DFT results

With r2SCAN on HSE06 geometries, we obtain for a defect pair of a N dopant on an O site and a Sr dopant on a La site in A-La₂O₃ (charge +3, spin 1/2, on the O site with 4 La at a mean 2.39 Å, about C1 symmetry, nucleus: O with 3 La at 2.36 to 2.40 Å and 1 Sr at 2.42 Å, 3.18 Å from the atom with the most spin) a ¹⁷O quadrupole coupling constant of 0.67 MHz and an integrated spin magnetization in the atom's Voronoi volume of 0.006 electrons.

Calculations on the reaction N-H* + BCl3 → N-BCl2* + HCl (first ligand exchange) on AlN (10-10) facet with one Al–NH₂ bond per top Al and one N–H bond per top N (computational cell spanning 0.93 nm^2) with rev-vdW-DF2//r2SCAN+rVV10 (remark: r2SCAN+rVV10 missed its lab check on barriers) yield a transition-state energy above the adsorbed reactants of 0.24 eV, an energy of the transition state with respect to the infinitely separated reactants of -1.36 eV and a reverse energy barrier starting from an intermediate of 0.20 eV.

With HSE06, we obtain for a Si monovacancy near the interface between SiO₂ and Si(111) (8.0 Å from interface 1 into the Si, bonded to 4 Si atoms) (remark: one site in one model; a metastable level; a nearby site is lower; a lower state of another sort isn't counted; this method missed its lab check) a (0/-1) charge transition level above the Si VBM of 0.87 eV, a distance of the (0/-1) trap level below EC of Si of 0.25 eV, a (0/-1) charge transition level above the VBM of amorphous SiO₂ of 4.37 eV, an EC − Et (0/-1, a-SiO₂) of 3.10 eV, a (-1/-2) charge transition level above the Si VBM of 0.83 eV and a distance of the (-1/-2) trap level below EC of Si of 0.30 eV.

With r2SCAN, we obtain for an O atom (bonded to 1 In, 1 Ga and 2 Zn; 3.73 Å from the defect) at an O vacancy holding one H (charge +1; as H on metal; the missing O was bonded to 1 In, 2 Ga and 1 Zn; nearest metals Ga at 1.8 Å, Zn at 2.2 Å, In at 2.4 Å, Ga at 3.1 Å and Zn at 3.5 Å) in amorphous In-Ga-Zn-O (In:Ga:Zn = 2:3:1) (remark: not checked against measurements; a learned potential made the glass; includes a lasting rearrangement of the glass; without the cell's charged background, about 0.2 eV higher per unit of positive charge; with the core hole its sign may differ) an initial-state contribution to the O 1s binding energy shift from the average over O atoms in the defect-free film of 0.22 eV and a defect-induced initial-state shift in the O 1s binding energy of the same atom of 0.03 eV.

With LAK on r2SCAN geometries, we obtain for InGaZnO₄ (R3m) doped with tungsten to 4.9×10²⁰ atoms/cm³ (4% of the indium sites) (Ga/Zn layer-ordered crystal, charge-neutral dopants repeated periodically, cell at the pristine-host r2SCAN lattice, dopant site 3m, spin-orbit omitted) (remark: not checked against measurements; dopant states pin the Fermi level, so the carrier count is an estimate) a band center of the minority-spin W d impurity band in the conduction band relative to E_VBM of 5.03 eV, a minority-spin W d resonant band minimum in the conduction band relative to the VBM of 4.80 eV, a top of the minority-spin W d level in the conduction band above the valence band edge of 5.60 eV, an electron occupancy of the spin-down (minority) W d level in the conduction band of 0.0 % and a share on W of the minority-spin W d level in the conduction band of 42 %.

Calculations on a single Fe adatom on a free monolayer of MoS2, with one top S in 16 missing (unreacted with the surface) with rev-vdW-DF2 (remark: the same calculation in r2SCAN+rVV10 missed its lab check) yield an adatom binding energy Eb, free-atom reference (positive = bound) of 3.75 eV.

Calculations on an O atom (bonded to 1 In and 2 Ga; 3.73 Å from the defect) at an O vacancy with one H 3.7 Å away (charge -1; as H on metal; the missing O was bonded to 1 In and 2 Zn; the metals nearest to the vacant site are In at 1.7 Å, Zn at 1.8 Å, Zn at 1.9 Å, Zn at 2.5 Å and Zn at 3.2 Å) in low-density amorphous structure of InGaZnO₄ at 5.24 grams per cubic centimetre with HSE06 on r2SCAN geometries (remark: such values missed their lab check; a learned potential made the glass; metals trap two of the electrons, and in HSE06 such forms are almost never as stable as charge +1) yield a NQCC C_Q for ¹⁷O of -5.20 MHz.

Calculations on chd adsorbed on Mo(110) precovered with 10.7 O per nm² (1.12 nm² cell, chd: 1,3-cyclohexadiene) with r2SCAN+rVV10//rev-vdW-DF2 (remark: the same calculation in rev-vdW-DF2 missed its lab check on clean surfaces; the layer rearranges into a higher form than its reference, and a lower one may exist; the layer has a lower arrangement that the search missed) yield an energy of adsorption (negative = exothermic) of -2.43 eV and a change in E_ads with respect to the pristine surface (positive = less strongly bound) of 0.61 eV.

With rev-vdW-DF2//r2SCAN+rVV10, we obtain for the reaction O-H* + O-Ti(OiPr)3* → (O)2Ti(OiPr)2* + iPrOH (later ligand exchange; following O-H* + Ti(OiPr)4 → O-Ti(OiPr)3* + iPrOH; the grafted Ti is bonded to two O of the surface) on hydroxylated HfO₂ (monoclinic) (-111), 2.3 terminal + 2.3 bridging OH/nm^2 (1.31 nm² simulation cell) (remark: not checked against measurements) an overall reaction energy, products separated of 2.69 eV, a reaction energy to infinitely separated products (best site among those sampled) of 2.25 eV, a ΔE_rxn (adsorbed products, before desorption) of 1.42 eV and a desorption energy E_des (gaseous product) of 1.27 eV.

With harmonic transition-state theory on optB88-vdW//rev-vdW-DF2, we obtain for the reaction Al(CH3)2Cl* → Al(CH3)Cl* + CH3* on Al-terminated γ-TiAl(110) precovered with 17.5 F per nm² (periodic surface cell of 1.37 square nanometres) (remark: the same calculation in rev-vdW-DF2 missed its lab check on clean surfaces' barriers; the surface itself rearranges; the layer has a lower arrangement that the search missed; the barrier may be too high, as the path starts above the reactants' lowest state; the search may have missed a lower arrangement of the layer; may include a further rebuilding of the surface; DFT didn't follow the whole path; may be too fast, as any rise to the separated fragments isn't counted) a log10(kf/s⁻¹) at 200 °C of -0.8, a log10(kf/s⁻¹) at 300 °C of 1.6 and a log10(kf/s⁻¹) at 400 °C of 3.3.

Calculations on the etch step (*Ge)2(*GeH)Ge(CH3) + HF(g) → (*Ge)2GeF(CH3) + *GeH2 (HF breaking the Ge-Ge dimer bond) on Ge(100)-(2×1), with one H on each dimer atom (1.28 nm² cell) with HSE06-D3(BJ)//r2SCAN+rVV10 (remark: its k-points omit Γ, so the gap may be too wide) yield a calculated band gap of the thin slab before the reaction step, including surface states of 1.75 eV, a vacuum-aligned HOMO level of the starting slab of -4.97 eV, an E_LUMO (slab, before reaction, vs. vacuum) of -3.23 eV, a calculated Eg of the thin slab at the TS, surface states included of 1.58 eV and a calculated post-reaction thin-slab bandgap (products adsorbed, surface states included) of 1.85 eV.

Calculations on the band of the symmetric C-H stretch of CH3 bonded to Si (one mode per cell) at the reacting site before the step SiMe3* → SiMe2* + Me* (earlier: SiMe3(NMe2) dissociates at its bond to NMe2) on clean (0001) surface of ruthenium (slab model with a cell area of 1.0 nm²) with r2SCAN+rVV10 yield an avg. bond length (stretching bonds) of 1.096 Å and an interatomic force constant along the bond axis, from the Cartesian Hessian of 29.6 eV/Å².